monoclinic gallium oxide, complex formed by a native O interstitial and a native O interstitial, charge -1, spin 1/2, about Ci symmetry, nucleus: Ga with 6 O at 1.92 to 2.08 Å, 4.4 Å from the atom with the most spin, mean of 2 alike by PBEsol on HSE06 geometries (remark: this charge is never the stable one; the isotropic part lacks core polarization) => ⁶⁹Ga isotropic hyperfine coupling 13.3 MHz, anisotropic part (A∥ − a_iso)/2 of the ⁶⁹Ga hyperfine interaction 1.42 MHz
wurtzite gallium nitride, complex formed by a missing Ga atom and a Ge-for-Ga substitution, charge +1, spin 3/2, about C1 symmetry, nucleus: Ga with 4 N at 1.92 to 1.97 Å, 5.18 Å from the atom with the most spin by DFT-HSE06 (remark: the ground state is unsure; the isotropic part lacks core polarization) => ⁶⁹Ga isotropic hyperfine coupling -37.2 MHz, anisotropic part (A∥ − a_iso)/2 of the ⁶⁹Ga hyperfine interaction -0.38 MHz
IGZO (P2/m), complex formed by a Li-for-Zn substitution and a F-for-O substitution, Ga and Zn ordered in rows, charge +2, spin 1, on the O site with 3 In and 1 Zn at a mean 2.12 Å, about C1 symmetry, nucleus: Ga with 5 O at 1.85 to 2.09 Å, 1.97 Å from the atom with the most spin, mean of 2 alike by r²SCAN on HSE06 geometries (remark: the isotropic part lacks core polarization; in a test radical the isotropic part was over 25% off the all-electron value) => ⁶⁹Ga isotropic hyperfine coupling -31.2 MHz, anisotropic part (A∥ − a_iso)/2 of the ⁶⁹Ga hyperfine interaction 0.44 MHz